According to GGA-PBEsol, one adsorbed Na atom on an Pd(111) substrate has a distance to the nearest Pd atom (at its lowest site) of 2.87 Å, a height above the clean surface's outermost atom (at its lowest site) of 2.38 Å, a Bader charge (at its lowest site) of 0.83 e, a magnitude of its Hirshfeld spin moment (at its lowest site) of 0.00 μB and an energy in the hcp hollow less that in the fcc hollow of -0.005 eV.